V4SSe7 in P3m1, on the lattice of Nb4SSe7
functional: PBE+D3(BJ)
N(E) within ~0.4 eV of E_F: 0.466 states/eV per atom
electron spin polarization in an energy window around E_F: -21.76 %
largest local magnetic moment (spin contribution): 0.939 μB